Calculated properties

| crystal | symmetry | case | experiment | functional | remark | result |
|---|---|---|---|---|---|---|
| (100) tetragonal Ge2Si5C surface | I-4 | 10.5 Å thick film | - | SCAN | - | calculated band gap 0.53 eV |
| hexagonal CrSi2 | - | Re dopant on a Cr site (Re_Cr), on 1 of 9 sublattice sites | - | r²SCAN | - | lattice constant a 4.391 Å; lattice constant c 6.352 Å; mean distance from the doped site to its 10 nearest neighbours 2.554 Å; change in volume per atom 1.694 % |
| tetragonal Li6VBr7Cl | I4mm | - | - | LDA | doubtful | hole mass (harmonic mean over directions) 4.219 m_e |
| monoclinic As2S3 | C2/m | Sn dopant on an As site (Sn_As) (3-fold site), 8.33% Sn doping | undoped As2S3 (amorphous): optical gap 2.32 eV (298 K, Tauc gap) | rVV10 | - | calculated widest gap near the Fermi level 0.771 eV; calculated gap between filled and empty levels 0.000 eV |